Calculated properties

According to r2SCAN+U, CaVF6 in P-1 has an rms displacement of F along the a axis at 298 K of 0.172 angstrom, a root mean square displacement (RMSD) of F along the crystallographic b axis at 298 K of 0.171 angstrom and an rms vibrational amplitude of fluorine in the c direction at 298 K of 0.170 angstrom.
At the r2SCAN+rVV10 level, NiRbP in P2_1/m shows an E_coh per atom of 3.58 eV/atom, a total density of states (TDOS) at EF of 0.61 per eV per atom, a bare linear specific-heat coefficient γb of 4.29 mJ/(mol K²) and a density ρ of 3.53 g/cm3.
According to r2SCAN+rVV10, BaGeAs2 in I-42d has a one-dimensional r.m.s. amplitude of vibration of barium atoms at 298 K of 0.124 angstrom, a one-dimensional r.m.s. amplitude of vibration of germanium atoms at 298 K of 0.102 angstrom and a one-dimensional r.m.s. amplitude of vibration of arsenic atoms at 298 K of 0.121 angstrom.
According to r2SCAN with HSE06 band edges, the V_Cs defect in beta-Cs2I4O11 (position 4e, fractional coordinates 0.12, 0.25, 0.06, with the crystal's decomposition phases as atomic reservoirs) has a defect formation energy ΔHD,q (q = 0, EF = EV) of 1.49 eV.